hydroxylated monoclinic HfO2(-111) (2.3 terminal and 2.3 bridging OH per nm²) with OH replaced by Cl at 0.8 per nm², recoil ejection of Hf from the surface, out-of-plane outward kick to Hf, surface bonds 6 Hf-O and 1 Hf-Cl, 1.91 Å below the highest atom, 1.31 nm² cell, T 0 K by RPBE on r2SCAN geometries (remark: not checked against measurements) → frozen-atom removal energy (to take neutral Hf far away with every atom frozen) 22.47 eV